Computed values

Calculations on the (110) face of La2AuP2O (C2/m, no. 12) (11.9 Å thick film) with r2SCAN meta-GGA yield an E_surf of 1.16 J/m2.
Calculations on the (110) surface of MnGaB (Cmmm) (5.5 Å film) with HSEsol yield a largest on-site spin moment of 3.427 μ_B.
With PET-OMAD-S (machine-learned potential), we obtain for BaPd2GeAs (I4/mmm) a compression modulus of 88 GPa.
With PBE0, we obtain for a neutral vacant F site (site 1 of 2) in KBaVF6 (P3m1, no. 156) (27-atom host supercell) (remark: doubtful) a calculated widest band gap in the vicinity of the Fermi level of 3.183 eV.